Calculated properties

When h-BN-like ZnO with 8.33% Y and 4.17% compensating vacancies on the cation sublattice, constrained to be planar (zero pressure, one Zn42Y4O48 SQS) is calculated with DFT-r2SCAN (remark: the same calculation in HSE06 missed its lab check), the calculated band gap Eg (counting any defect levels) is 1.46 eV.
We ran DFT-r2SCAN on a S-on-Zn antisite defect (S_Zn) in zincblende zinc sulfide (charge +2, atom: S with 3 S at 1.99 to 2.45 Å, part of the defect) and found that its ground-state partial charge on sulfur from Bader analysis is 0.08 e and its S Bader charge variation ΔQ with respect to the perfect lattice is 1.02 e.
We ran DFT-r2SCAN on a Zn atom (bonded to 4 O; 4.00 Å from the defect) at an O vacancy holding two H (charge 0; as two H on metals; the missing O was bonded to 1 Ga and 3 Zn; nearest metals Zn at 2.0 Å, Ga at 2.2 Å, Zn at 2.3 Å, Zn at 2.3 Å and Ga at 3.3 Å) in a-GaZnO (Ga:Zn = 1:2) (remark: not checked against measurements; a learned potential made the glass; with the core hole its sign may differ) and found that its initial-state zinc 1s core-electron binding energy minus its mean value in the film without defects is 0.14 eV and its initial-state Zn 1s core-level shift (CLS) from the same atom's binding energy in the pristine structure is 0.10 eV.
We ran TASK on S substituted for the threefold-coordinated N of a dangling bond backed by three Ga, near the interface of Si3N4 with the polar faces of GaN (N-face GaN(000-1)/Si3N4, interface no. 2, 1.0 Å on the GaN side) (remark: one site in one model; the carrier is trapped on other atoms nearby; the same calculation in HSE06 missed its lab check) and found that its ε(+2/+1) − E_VBM, GaN is 0.08 eV.
When a Ga atom (bonded to 4 O at 1.83 to 1.87 Å) (the lower in coupling of 2 such) in amorphous phase of In-Ga-Zn-O with 2:1:3 cation stoichiometry (pristine, quenched model 4) is calculated with DFT-r2SCAN (remark: such values missed their lab check; a learned potential made the glass), the C_Q (e²qQ/h) of ⁷¹Ga is 5.2 MHz and the electric-field-gradient (EFG) asymmetry η is 0.74.
When the step SiH4* → SiH3* + H* on Si-precovered CsCl-type RuSi(110) (Ru/Si termination, 14.4 Si nm⁻²) (surface cell area 0.97 nm²) is calculated with rev-vdW-DF2 (remark: the surface itself rearranges), the stretched Si-H bond length in the TS geometry (bond breaking) is 1.71 angstrom, the absolute value of the transition-state imaginary frequency, frozen slab is 414 cm-1, the net Bader charge of the adsorbate at the transition state is -0.24 e and the ΔE_ZPE‡ for the forward reaction is -0.08 eV.
When the gas-phase dissociation SbMe2Ph → SbMe2 + Ph is calculated with PBE0-D3(BJ)//ωB97X-D3(BJ) (remark: not checked against measurements), the 0 K bond dissociation energy is 2.88 eV.
When the B–Be complex (B_Al–Be_Al) in wurtzite aluminum nitride (P63mc, No. 186) (charge 0, spin 1/2, about C1 symmetry, nucleus: N with 1 B at 1.60 Å and 2 Al at 1.95 to 1.96 Å, with the most spin) is calculated with DD-PBE0 on HSE06 geometries, the isotropic ¹⁴N hfcc is 26.9 MHz, the axial part b of the ¹⁴N hyperfine interaction (A∥ = a_iso + 2b) is 37.1 MHz, the CQ(¹⁴N) is 4.94 MHz and the Voronoi atomic spin population ρ is 0.792 electrons.
We ran PBEsol on HSE06 geometries on the Ga–Li complex (Ga_Zn–Li_Zn) in monoclinic IGZO (P2/m, No. 10) (Ga and Zn ordered in rows, charge +1, spin 1/2, about C1 symmetry, nucleus: O with 1 Ga at 1.92 Å, 1 Li at 2.01 Å and 1 Zn at 2.04 Å, with the most spin) and found that its a_iso(¹⁷O) is -22.3 MHz, its ¹⁷O dipolar hyperfine coupling T (A∥ = a_iso + 2T) is -78.4 MHz, its eQV_zz/h at the ¹⁷O nucleus is -6.92 MHz and its Voronoi atomic spin population ρ is 0.528 electrons.
When an I atom (bonded to 3 Pd of the surface; one of 2 alike) of reacted SiH2I2 (split into SiH (on Pd), H (on Pd) and 2 × I (on Pd)) on uncovered (111) face of palladium (areal coverage of 0.95 per square nanometer) is calculated with r2SCAN on r2SCAN+rVV10 geometries (remark: other products may be lower), the initial-state Bader charge of I (no core hole) is -0.06 e, the Bader charge on I in the core-hole state, including the charge of the hole is 0.12 e and the Bader electrons gained by the adsorbate upon core-hole creation (overestimates the charge transfer) is 0.87.
When the reaction TiI* + F* + SiI4(g) → TiI2* + SiFI3(g) at a top Ti atom (originally bonded to 4 O and 2 F) on anatase TiO2(101) after fluorination to 10.3 F nm⁻² (1.16 nm² surface cell) is calculated with rev-vdW-DF2//r2SCAN+rVV10 (remark: not checked against measurements; a state may be metastable), the reaction energy of ligand uptake is 0.15 eV.
When substitutional Sn on the Au site at the 1/2⟨110⟩ 60° dislocation in cubic gold (Fm-3m, No. 225) (dislocation with b = 1/2⟨110⟩ lying along ⟨110⟩ in the (111) slip plane, defect–image distance 8.7 Å along the line) is calculated with DFT-PBEsol (remark: the same calculation in r2SCAN missed its lab check in other metals), the binding energy to the dislocation (positive = attractive) is 0.29 eV.
We ran LAK on r2SCAN geometries on InN (P63mc) with Te on 1.39% of the N sites (4.5×10²⁰ cm⁻³) (periodic array of neutral dopants, at the undoped r2SCAN lattice, no spin-orbit coupling) (remark: not checked against measurements) and found that its doped-to-undoped band velocity ratio at the Fermi surface, corrected for supercell band folding is 1, its band-unfolding weight on the Fermi surface is 97 %, its Te band character at EF is 0.7 % and its host band weight on the substitution site before doping (at the Fermi surface) is 0.8 %.
We ran HSE06 ΔSCF on r2SCAN+rVV10 geometries on a surface Zn atom (bonded to 3 O, and to N of the adsorbate; 0.1 Å above the adsorbate-free surface's top heavy atom; one of 2 alike) beside the adsorbed product of the step SiH(NMe2)3 → SiH(NMe2)2* + NMe2* on unfunctionalized (10-10) face of ZnO in the wurtzite structure (areal coverage of 0.75 per square nanometer) (remark: its lab check passed, but had no case like this; its calibration, in a metal, may not carry over; the product may have lower forms) and found that its Zn 2p3/2 binding energy (referenced to the vacuum level of the adsorbate-free surface, calibrated to one measured line) is 1025.97 eV.
When an O atom (bonded to 2 Ga and 2 Zn; 3.73 Å from the defect) at an O vacancy (charge 0; the missing O was bonded to 1 In, 1 Ga and 2 Zn; nearest metals Zn at 1.6 Å, Zn at 1.7 Å, In at 2.2 Å, Ga at 2.4 Å and Zn at 2.8 Å) in amorphous phase of In-Ga-Zn-O with 1:3:6 cation stoichiometry is calculated with DFT-r2SCAN (remark: such values missed their lab check; a learned potential made the glass), the ¹⁷O quadrupole coupling C_Q (eQV_zz/h) is 4.39 MHz and the electric-field-gradient (EFG) asymmetry η is 0.40.
When the reaction OH* → O* + H* (ligand's decomposition on a metal; following H2O → OH* + H) on unpassivated Pt(111) surface (1.07 nm² surface cell) is calculated with RPBE//r2SCAN+rVV10 (remark: not checked against measurements; its electronic state is in doubt), the Ea is 1.00 eV and the reverse reaction barrier is 0.59 eV.
When dissolved Pt in MoP (P-6m2) (rich limits set by the pure elements or spontaneous vacancies, ignoring other compounds) is calculated with PBEsol on r2SCAN geometries (remark: the same calculation in r2SCAN missed its lab check; this route is in doubt), the Mo-rich equilibrium activation enthalpy of diffusion via V_Mo, with its most stable site as the zero of energy is 6.55 eV and the Q (V_Mo mechanism, equilibrium, P-rich, from the most stable site) is 4.55 eV.
When Sr5Ti4O13:La,Sc (RP structure, 1 La_Sr and 1 Sc_Ti per 2 f.u.) (most stable ordering found, fully relaxed to zero stress, space group P1, a ≤ b in the undistorted Ruddlesden-Popper cell) is calculated with DFT-PBEsol (remark: not checked against measurements; includes local shifts around the defects), the mean Ti polar displacement ⟨ua⟩ is 0.021 angstrom, the polar displacement parallel to b averaged over titanium sites is 0.024 angstrom and the c component of the average Ti polar displacement is 0.016 angstrom.
When an O atom (bonded to 3 In and 1 Zn; 3.93 Å from the defect) at an O vacancy holding one H (charge +1; as H on metal; the missing O was bonded to 1 In, 1 Ga and 1 Zn; nearest metals In at 1.7 Å, Zn at 2.1 Å, Ga at 2.4 Å, In at 3.2 Å and In at 3.4 Å) in amorphous phase of In-Ga-Zn-O with 2:3:1 cation stoichiometry is calculated with LAK on r2SCAN geometries (remark: such values missed their lab check; a learned potential made the glass; includes a lasting rearrangement of the glass), the ¹⁷O quadrupole coupling C_Q (eQV_zz/h) is -3.73 MHz.
We ran DFT-PBEsol on diffusion of the pair of substitutional Cu and a vacancy on Al sites along the Σ5 (310)[001] symmetric tilt grain boundary in CsCl-type IrAl (remark: not checked against measurements) and found that its ΔEm ([001]) is 1.37 eV, its ΔEm ([1-30]) is 4.58 eV, its excess migration barrier over bulk for the easiest direction is -1.18 eV and its migration barrier in the easiest direction minus the bulk's, plus the segregation energy is -0.75 eV.
When wurtzite-structure ZnO with 25% of its cation sites occupied by Ca ((0001)-oriented film at -2% biaxial strain, single Zn36Ca12O48 special quasirandom structure) is calculated with DFT (LDA) (remark: not checked against measurements), the ε11^S (static, ⊥ c) is 8.46 and the static dielectric constant along c at fixed strain is 9.57.
We ran rev-vdW-DF2 on the reaction Ru(chd)(CO)3* → Ru(cyclo[CH2CHCHCHCHCH])(CO)3* + H* on Ru(10-15) precovered with 5.9 O per nm² (1.69 nm² cell, chd: 1,3-cyclohexadiene) (remark: this method missed its lab check on clean surfaces' barriers; the layer rearranges into a higher form than its reference, and a lower one may exist; the search may have missed a lower arrangement of the layer) and found that its transition-state energy referenced to the vapour-phase reactant is -1.30 eV.
We ran HSE06+rVV10 on r2SCAN+rVV10 geometries on one Mn adatom on freestanding perfect h-BN monolayer with the in-plane lattice expanded by 2% biaxially (adsorption configuration, supercell of 72 atoms excluding the adatom) and found that its E_HOMO − E_vac (atom side) is -4.63 eV and its ε_LUMO relative to E_vac on the atom's side is -1.51 eV.
When an open step edge running parallel to [11-2] on N-terminated (111) terraces of cubic titanium nitride (Fm-3m, No. 225) (vicinal (7 11 9), 13.4 Å terraces, step height one layer, no reconstruction, lowest-energy PBEsol edge termination at mid-range μ, minimum edge CN = 3 on N, N deficit of 1 per period vs. bulk plus terraces) is calculated with LDA on rescaled PBEsol geometries (remark: the same calculation in r2SCAN+rVV10 missed its lab check; the unreconstructed terrace may be unstable against steps), the step formation energy per period at chemical potentials midway between the elemental limits is -2001 meV, the ledge energy per unit length at the centre of the chemical potential window set by the pure elements is -390.7 meV/Å, the step energy per repeat unit under Ti-rich conditions (Δμ_Ti = 0 relative to elemental Ti) is -4179 meV and the step energy per repeat unit under N-rich conditions (Δμ_N = 0 relative to elemental N) is 177 meV.
When H2O2 + GeH2F(SiH3) → H2O + GeH2F(OSiH3) (in water) (undissociated species, c = 1 mol/L, pure H2O as implicit solvent only) is calculated with PBE0-D3(BJ)/SMD//B3LYP-D4 (remark: checked against only a few measurements), the reaction Gibbs energy ΔrG at 25 °C is -426.1 kJ mol⁻¹.
We ran DFT-r2SCAN on AlN:Mg (layered hexagonal, planarity enforced, Mg = 18.8% of cations, compensating V_N = 6.25% of N sites) (zero pressure, one Al39Mg9N45 SQS) (remark: not checked against measurements) and found that its a-axis length is 3.358 angstrom and its lattice constant c is 4.172 angstrom.
We ran HISS on the Al–H complex (Al_Ga–H_i) in wurtzite gallium nitride (net spin moment: 1 μB for charge 0, 0 μB for charge -1) (remark: one charge is never the lowest (negative U); the pair isn't bound at some charges) and found that its mass-weighted displacement ΔQ between charge states 0 and -1 is 2.05 amu^½ Å and its largest atom displacement on changing charge state, 0/-1 is 0.25 angstrom.
When an Ni atom inserted into amorphous AlN (defect charge +1, ensemble average over cells) is calculated with DFT-r2SCAN (remark: not checked against measurements; a learned potential made the glass; a lower path may be missing), the ΔE‡ for 10 Å migration from the lowest-energy site is 2.53 eV.
When a Ru substitutional on Mg (Ru_Mg) in orthorhombic ZnMgO2 (Pmc21, No. 26) (alloy with an ordered atomic arrangement) is calculated with r2SCAN with HSE06 band edges (remark: such peaks were too low in GaN), the vertical emission energy for radiative hole capture by the 0 state is 1.94 eV.
When the Hf–Hf complex (Hf_Si–Hf_Si) in β-silicon nitride (P63/m, No. 176) (charge -1, spin 1/2, about C1 symmetry, nucleus: Si with 4 N at 1.66 to 1.74 Å, 3.06 Å from the atom with the most spin) is calculated with r2SCAN on HSE06 geometries, the Voronoi atomic spin population ρ is 0.011 electrons.
We ran optB86b-vdW on r2SCAN geometries on an Ir substitutional on Nb (Ir_Nb) in tetragonal Nb4N3 (I4/mmm, No. 139) (lowest of the nonequivalent sites, elemental-reference or zero-vacancy-energy bounds for the rich limits, equilibrium with other compounds disregarded) (remark: not checked against measurements) and found that its solution energy of Ir under Nb-rich conditions, relative to bulk Ir is 3.13 eV and its solution energy of Ir under N-rich conditions, relative to bulk Ir is 1.12 eV.
We ran RPBE//rev-vdW-DF2 on the elementary step Si2H6* + F* ⟶ SiH3SiH2* + HF* on F-precovered Rh(111) at 9.9 F per nm² (surface cell area 1.01 nm²) (remark: not checked against measurements; it may split as it lands; an adsorbed state may be short-lived) and found that its ΔE of reaction with adsorbates at infinite separation is -2.30 eV.